Ti₃CSb (130) surface [No. 63] / DFT (r2SCAN) / surface energy per unit area: 1.41 J/m²
DyPt3Si2 [Imma], (211) surface / DFT (r2SCAN) / surface energy per unit area: 1.19 J/m²
Zn(N₃)₂ (zinc diazide) [No. 14], (011) surface plane / r2SCAN+rVV10 / surface energy per unit area: 0.23 J/m²
AgVN2 [I-42d], (101) surface / DFT (r2SCAN) (remark: may be polar) / surface energy per unit area: 1.57 J/m²